Computed values

Crystal & Case & Theory & Remark & Average gallium Born charge along a [e] & Average Ga Born charge Z* parallel to b [e] & Site-averaged BEC of Ga along c [e] & Average oxygen Born charge along a [e] & Average O Born charge Z* parallel to b [e] & Site-averaged BEC of O along c [e] \\
\hline
anatase TiO$_2$ co-doped with 1 Ga and 1 Sb on Ti sites per 16 formula units & lowest-energy config. found, stress = 0, SG Pm, ideal anatase axes a ≤ b & PBEsol on r2SCAN+rVV10 geometries & not checked against measurements & 4.00 & 3.93 & 3.72 & -3.07 & -3.05 & -2.71 \\